Calculated properties

Task: estimate the HISS+SOC result for the HfBaAs2(11-20) surface (R-3m) (film 10.0 angstroms in thickness) (remark: doubtful).
Answer: electron affinity 3.26 eV

Q: What does PBEsol+D3 give for germanium substituting for silicon in tetragonal barium magnesium disilicate (on 1 of 8 sublattice sites)?
A: The computed maximum gap around the Fermi energy is 4.336 eV and the computed energy gap between occupied and unoccupied states is 4.336 eV.
Experimentally, Ba2MgSi2O7 (phase not stated) has a band gap of 7.44 eV (approximate, host of Eu-doped phosphor, photoluminescence excitation).

Task: estimate the r²SCAN result for lithium substituting for nickel (next to 6 Fe, 2 Mn, 3 Ni and 1 Pt) in Ni2PtFe2Mn (Pm) (8.33% Li substitution).
Answer: density of states N(E) averaged over approximately EF ± 0.4 eV 0.568 states/eV per atom, spin polarisation in the vicinity of the Fermi level -50.69 %, net spin magnetic moment per cell 68.85 μB and largest on-site spin moment 3.813 μB

Q: What does r2SCAN+rVV10 give for CoNi2CuAl4 (R-3m)?
A: The density of states N(E) averaged over approximately EF ± 0.4 eV is 0.357 states/eV per atom.

Task: estimate the r²SCAN result for Sb substituting for Se in Y2CSe (P63/mmc) (1 in 8).
Answer: substitution energy E_sub 3.33 eV

Q: What does r²SCAN give for Fe2HfSr3O9 (P-3m1)?
A: The volume is 12.1 Å³ per atom.

Q: What does PBEsol give for lanthanum substituting for zirconium in ZrAg2Rb2S2Se2 (C2) (on 1 of 4 sublattice sites)?
A: The substitution energy E_sub is 1.61 eV.

Task: estimate the r²SCAN result for B substituting for C (site 1 of 4) in Hf7TiC8 (P4/mmm) (1 in 16).
Answer: lattice parameter along the a axis 4.620 Å, lattice constant c 9.228 Å, average bond length at the dopant site (6 nearest neighbors) 2.347 Å and relative change in volume per atom 0.646 %

Q: What does HSE06 give for the Ni2TiHfSi2(11-20) surface (R3m) (film 6.0 angstroms in thickness) (remark: doubtful: the run may have ended in a false, metastable or unconverged electronic or spin state)?
A: The E_vac − EF is 4.09 eV.

Q: What does LDA give for Pb substituting for Bi (site 2 of 2) in Bi2O2ClBr (P4mm) (1 in 8) (remark: doubtful: the moment doesn't fit the electron count, so bands are partly filled on this k-mesh)?
A: The computed maximum gap around the Fermi energy is 1.873 eV and the computed energy gap between occupied and unoccupied states is 0.000 eV.

Task: estimate the r²SCAN result for AlCo2Si2 (P-3m1).
Answer: lattice parameter along the a axis 3.894 Å and lattice constant c 4.582 Å

Task: estimate the r²SCAN result for silicon substituting for germanium (4-fold site) in InIr4Sr2Ge3 (C222) (on 1 of 9 sublattice sites).
Answer: lattice parameter along the a axis 6.059 Å, unit-cell edge length b 6.071 Å, lattice constant c 10.56 Å, average bond length at the dopant site (4 nearest neighbors) 2.510 Å and relative change in volume per atom -0.412 %